DFT results

Vacancy-assisted diffusion of substitutional F on O sites in rutile SnO2 (#136) (path: the lowest for long-range travel, charge +3) was studied in PBEsol (remark: the pair may not be bound; a rival form or path lies close; not checked against measurements), where its lowest principal value of the saddle's elastic dipole less the ground state's orientation average (positive if it expands the crystal) equals -4.0 eV, its middle principal value of the saddle's elastic dipole less the ground state's orientation average (positive if it expands the crystal) equals 0.2 eV and its highest principal value of the saddle's elastic dipole less the ground state's orientation average (positive if it expands the crystal) equals 2.9 eV. The reaction SiCl2(g) + Cl* → SiCl3* (insertion in a surface bond) at a surface Si atom on Cl-covered Si(001)-2×1, strained by −3.0% in its plane (2.22 nm² cell) was studied in HSE06-D3(BJ)//r²SCAN+rVV10 (remark: not checked against measurements), where its adsorption energy before reaction (negative if bound) equals -0.38 eV and its reaction energy (from the separated reactants to the product) equals -1.51 eV. fcc Ir(100) slab with one Cl adsorbate atom per surface supercell (118 Å² surface cell) was studied in r²SCAN + Boltzmann transport (remark: this method missed its lab check), where its diffuseness 1 - p of electron scattering (share of drift momentum lost, 0 if specular) equals 0.412, its added resistivity times thickness per surface of a thick film equals 3.06 μΩ cm nm, its diffuse-scattering cross-section per defect equals 17.2 Å² and its rise in resistivity times thickness over the clean surface's, scaled to one defect per nm² equals 1.28 μΩ cm nm. Within r²SCAN+rVV10, polar orthorhombic (Pca21) ZrO2 with Sr on 3.12% of the cation sites and Mo on 3.12% of the cation sites (stress-free, one quasi-random Zr30SrMoO64 cell, single domain, axis 1 the long one and 3 along the polarization as counted from fluorite) (remark: not checked against measurements) is found to have an elastic constant C44 of 82 GPa, an elastic constant C55 of 80 GPa and an elastic constant C66 of 116 GPa. Within r²SCAN+rVV10//rev-vdW-DF2, the reaction Ru(PhEt)(chd)* → Ru(cyclo[C(CHCH3)CHCHCHCHCH])(chd)* + H* on Ru(0001) precovered with 3.8 NH per nm² (1.59 nm² cell, PhEt: ethylbenzene, chd: 1,3-cyclohexadiene) (remark: the same calculation in rev-vdW-DF2 missed its lab check on clean surfaces' barriers; any barrier to entering the layer is left out) is found to have an energy of the transition state relative to the gas-phase reactant of -1.30 eV. A surface O atom (bonded to 2 Hf, and to Si of the adsorbate; level with the adsorbate-free surface's top heavy atom) beside the adsorbed product of the step SiMe3Cl → SiMe3* + Cl* on clean (-111)-oriented monoclinic HfO2 surface (coverage 0.76 per nm²) was studied in PBEsol ΔSCF on r²SCAN+rVV10 geometries (remark: its lab check passed, but had no case like this; the product may have lower forms), where its core-level O 1s binding energy (from the vacuum level of the adsorbate-free surface, calibrated to one measured line) equals 536.16 eV and its core-level O 1s binding-energy shift (relative to the substrate's own line) equals 0.51 eV. Within HSE06 on r²SCAN geometries, an O atom (bonded to 2 In and 1 Ga; 1.97 Å from the defect) at interstitial H (charge -1; as a hydroxyl; nearest metals In at 2.7 Å, In at 2.7 Å, Ga at 2.9 Å, In at 3.0 Å and In at 3.0 Å) in amorphous indium gallium oxide with an atomic In:Ga ratio of 1:1 (remark: such values missed their lab check; a learned potential made the glass; metals trap two of the electrons, and in HSE06 such forms are almost never as stable as charge +1) is found to have a quadrupole coupling C_Q of ¹⁷O of -4.01 MHz. Within r2SCAN, a Zn atom (neighbours O at 1.93, 1.95 and 2.04 Å; H at 1.63 Å; nearest metal Zn at 2.88 Å; 1.63 Å from the defect) at an O vacancy holding one H (charge -1; as H on metal; the missing O was bonded to 2 In, 1 Ga and 1 Zn; nearest metals Zn at 1.9 Å, Ga at 2.0 Å, In at 2.1 Å, In at 2.4 Å and Ga at 3.4 Å) in amorphous multicomponent oxide with In, Ga and Zn cations in a mole ratio of 3:1:2 (remark: not checked against measurements; a learned potential made the glass; it may ionize in a larger cell; metals trap two of the electrons, and in HSE06 such forms are almost never as stable as charge +1; without the cell's charged background, about 0.2 eV higher per unit of positive charge; with the core hole its sign may differ) is found to have an initial-state Zn 1s binding-energy shift (relative to its element's mean in the defect-free film) of 0.84 eV and an initial-state Zn 1s binding-energy shift (relative to the same atom without the defect) of 0.42 eV. Within r²SCAN+rVV10, a Ga dangling bond (backed by three N) near the interface of Si3N4 on GaN(1-100) (0.7 Å into the GaN from interface 1, total charge 0, reaction: Ga• + H2 → Ga-H + H) (remark: one path at one site in one model; the end was held apart, and is no minimum; not checked against measurements) is found to have a reaction energy (final less initial state) of 1.08 eV. AlN (wurtzite), Zn content 16.7% and Si content 16.7% of cation sites ((0001) film at -3% biaxial strain, one quasi-random Al32Zn8Si8N48 cell) was studied in PBEsol (remark: the same calculation in r2SCAN+rVV10 missed its lab check), where its electromechanical coupling kt² equals 1.6 %. Within r2SCAN, antipolar orthorhombic (Pbca) ZrO2 with Gd on 6.25% of the cation sites and compensating vacancies on 1.56% of the O sites (clamped to the polar phase's (111) plane at -2% biaxial strain, in its own lowest orientation, one quasi-random Zr30Gd2O63 cell) (remark: not checked against measurements; 4f levels left out) is found to have a computed band gap (counting any defect levels) of 3.77 eV. the gas-phase dissociation InH3(NMe3) → InH3 + NMe3 was studied in r²SCAN-D4//ωB97X-D3(BJ) (remark: not checked against measurements), where its bond dissociation energy at 0 K equals 0.94 eV. Within optB88-vdW//rev-vdW-DF2, the CO(ads) layer on ZrSi2(021) (Si-term., c < a < b) (0.92 nm² cell) (remark: not checked against measurements) is found to have a mean adsorption energy per adsorbate (negative if bound) (1.1 per nm²) of -1.12 eV, a mean adsorption energy per adsorbate (negative if bound) (4.4 per nm²) of -1.11 eV, a mean adsorption energy per adsorbate (negative if bound) (6.6 per nm²) of -1.10 eV, a mean adsorption energy per adsorbate (negative if bound) (8.7 per nm²) of -0.92 eV and a mean adsorption energy per adsorbate (negative if bound) (10.9 per nm²) of -0.77 eV. Within r2SCAN, N on Ge's site in diamond-cubic Ge (Fd-3m) (at the measured lattice, charge +1, Td symmetry, atom: the defect's N, with 4 Ge as neighbours) is found to have a single-atom (Einstein) wavenumber (stiffest axis, with all other atoms held) of 372 cm-1, a single-atom (Einstein) wavenumber (middle axis, with all other atoms held) of 371 cm-1 and a single-atom (Einstein) wavenumber (softest axis, with all other atoms held) of 370 cm-1. H atom transfer from adsorbed CH3NHCH to the Si-terminated CoSi2(111) surface, leaving CH3NHC* was studied in RPBE//rev-vdW-DF2 (remark: not checked against measurements), where its reaction energy (each species adsorbed separately) equals -0.05 eV. Within r2SCAN, an O atom (bonded to 1 In, 1 Ga and 2 Zn; 3.65 Å from the defect) at an O vacancy (charge +2; the missing O was bonded to 3 In and 1 Zn; nearest metals In at 2.3 Å, In at 2.4 Å, In at 2.4 Å, Zn at 2.7 Å and Ga at 3.6 Å) in amorphous multicomponent oxide with In, Ga and Zn cations in a mole ratio of 4:1:1 (remark: not checked against measurements; a learned potential made the glass; includes a lasting rearrangement of the glass; without the cell's charged background, about 0.2 eV higher per unit of positive charge; with the core hole its sign may differ) is found to have an initial-state O 1s binding-energy shift (relative to its element's mean in the defect-free film) of 0.17 eV and an initial-state O 1s binding-energy shift (relative to the same atom without the defect) of 0.22 eV. Within PBE0-D3(BJ), gaseous BCl2(dmp) (dmp: 3-dimethylaminopropyl) is found to have a shortest B-Cl distance (centre to ligand) of 1.839 Å, a longest B-Cl distance (centre to ligand) of 1.861 Å, a B-C distance (centre to ligand) of 1.603 Å, a B-N distance (centre to ligand) of 1.652 Å, an intrinsic atomic orbital charge on the central B of 0.15 e and a Bader charge on the central B of 1.99 e. Within CCSD(T)//ωB97X-D3(BJ), the gas-phase protolysis SiH3N(CH3)2 + CH3OH → SiH3OCH3 + HN(CH3)2 (remark: the same calculation in ωB97M-V missed its lab check on activation energies) is found to have an activation enthalpy at 298 K (from separated reactants, singlet path) of 54.7 kJ/mol. Within ωB97M-V/SMD//B3LYP-D4, the first intermediate species in the mechanism by which OH⁻ splits the B–N linkage of B(OH)2–NHSiH3 (a molecular cluster model of SiBN) in water (3 further explicit waters, etchant at 1 mol/L, associative path; at this point: adduct) is found to have a B-N Wiberg bond order (bond to the leaving group) of 0.78, an intrinsic atomic orbital charge on the central B of 0.83 e and an intrinsic atomic orbital charge on the leaving N of -1.04 e. The reaction Si (adatom) + Ga (top layer) → Si (top layer) + Ga (adatom) (an adatom's exchange into the top layer) on adsorbate-free GaAs(110) (1.35 nm² cell) was studied in r²SCAN+rVV10, where its zero-point correction to the activation barrier equals -0.01 eV and its zero-point correction to the reaction energy equals 0.01 eV. Within r2SCAN, vacancy-mediated migration of Ge in CuAl2 (#140) (on Al's site, paired with a vacancy of Al) (remark: not checked against measurements) is found to have a solute-vacancy binding energy (positive if they attract) of 0.12 eV. Within r2SCAN, a Zn atom (bonded to 4 O; 3.47 Å from the defect) at interstitial H (charge +1; as a hydroxyl; nearest metals Zn at 2.4 Å, Zn at 2.4 Å, In at 2.6 Å, Zn at 2.7 Å and In at 2.9 Å) in amorphous InGaZnO4 generated with a cooling rate of 3 K/ps (remark: not checked against measurements; a learned potential made the glass; without the cell's charged background, about 0.2 eV higher per unit of positive charge; with the core hole its sign may differ) is found to have an initial-state Zn 1s binding-energy shift (relative to its element's mean in the defect-free film) of 0.15 eV and an initial-state Zn 1s binding-energy shift (relative to the same atom without the defect) of 0.19 eV. the reaction in which HF cleaves the Zr–N bond of Zr(OH)3-NHZr(OH)3, a model fragment of an oxidised zirconium nitride surface, in an aqueous medium (3 further explicit waters, etchant at 1 mol/L, a path on which the metal first binds the new group) was studied in ωB97M-V/SMD//B3LYP-D4 (remark: this method missed its lab check; no saddle was found, so a constrained structure stands in for it; includes the metal's uptake of water; the metal may hold too few waters; forms with a further bridge, which can be much lower, were left out), where its Gibbs energy of the second transition state relative to the separated reactants (Zr-N breaks, 25 °C) equals -126.9 kJ/mol. Within ωB97X-D3(BJ), gaseous SnCl4(PH3)⁺ (doublet, in loosely held pieces, cation of: tetrachloro(phosphine)tin) (remark: DFT may falsely share the charge between the ion's pieces) is found to have a zero-point energy of 0.865 eV. 4 atomic planes of cubic (rock-salt) TaN(001) sandwiched between two fcc Rh(111) electrodes (listed from the bottom up, matched at 15:10:15 surface cells, strained by up to 2.2%, each crystal's close-packed rows turned from the last one's by 4° then 4°, the two leads twinned) was studied in r2SCAN (remark: an idealized interface), where its net Bader charge per area of the lower Rh equals -5.1 e/nm², its net Bader charge per area of the TaN equals 10.1 e/nm² and its net Bader charge per area of the upper Rh equals -5.1 e/nm². the first intermediate in the aqueous cleavage of the Si-O bond of Si(OH)3-OB(OH)3⁻ (a cluster model of borosilicate glass) by H3PO4 (3 further explicit waters, etchant at 1 mol/L, associative path; at this point: adduct) was studied in B3LYP-D4/C-PCM, where its Si-O distance (bond to the leaving group) equals 1.672 Å. Within TASK on r²SCAN geometries, 4H-SiC (P63mc) with B on 6.25% of the C sites (3.0×10²¹ cm⁻³) (periodic array of neutral dopants, site beside 4 Si (quasi-cubic), at the undoped r2SCAN lattice, site symmetry 3m, no spin-orbit coupling) (remark: not checked against measurements; another form is close in energy, and other methods may prefer it; its carriers are neither clearly free nor bound) is found to have a shift on doping of the lowest level into which the conduction band edge splits (minority spin) of 0.034 eV, a spectral weight of the lowest level into which the conduction band edge splits (minority spin) of 57 %, a shift on doping of the second-lowest level into which the conduction band edge splits (minority spin) of 0.367 eV and a spectral weight of the second-lowest level into which the conduction band edge splits (minority spin) of 34 %. Within HSE06 on r²SCAN+rVV10 geometries, wurtzite Al0.67Sc0.33N with Mg on 18.8% of the cation sites and compensating vacancies on 6.25% of the N sites (stress-free, one quasi-random Al23Sc16Mg9N45 cell) (remark: this method missed its lab check) is found to have a computed band gap (counting any defect levels) of 2.21 eV. Within harmonic transition-state theory on RPBE//rev-vdW-DF2, CH3NHCH2_ad → CH3NHCH_ad + H_ad on δ-Ni2Si (100) (Ni-terminated, axes b < a < c) is found to have a log10 of the forward rate constant in s⁻¹ (200 °C) of 5.8, a log10 of the forward rate constant in s⁻¹ (300 °C) of 7.1, a log10 of the forward rate constant in s⁻¹ (400 °C) of 8.1 and a log10 of the backward rate constant in s⁻¹ (300 °C, per site at unit coverages) of 9.0. Within PBEsol ΔSCF on HSE06 geometries, an O atom (bonded to 3 Ga at 1.87 to 1.92 Å; 3.0 Å from the defect's centre; 4.6 Å into the amorphous InGaZnO4 from the interface) at an O vacancy (charge +2; 6.5 Å into the amorphous InGaZnO4 from the interface) in a stack of bilayer of a-HfO2 on top of a-InGaZnO4 (remark: atoms' shifts narrowly missed their lab check; one small model of the interface) is found to have a core-level O 1s binding-energy shift (relative to the mean line inside the amorphous InGaZnO4 without the defect) of 1.19 eV, an initial-state part of the O 1s shift (relative to the mean line inside the amorphous InGaZnO4 without the defect) of 0.96 eV and a final-state (screening) part of the O 1s shift (relative to the mean line inside the amorphous InGaZnO4 without the defect) of 0.23 eV. Within HISS, an O vacancy near the interface of HfO2/SiO2 on Si(001) (2.2 Å into the amorphous SiO2 from interface 4, the lower (001) face of Si against SiO2, at a site bonded to 2 Si, Fermi level at the VBM of Si, against O2 molecules) (remark: one site in one model; a nearby site is lower; a lower state of another sort isn't counted; not checked against measurements) is found to have a formation energy (charge +2) of 6.25 eV. an AbA BcB-stacked MoSe2 bilayer at 0° twist (under a vertical pressure of 4 GPa, sites lettered from the bottom, anions in capitals) was studied in LDA (remark: not checked against measurements), where its valence band maximum relative to the vacuum above equals -5.024 eV and its conduction band minimum relative to the vacuum above equals -4.256 eV.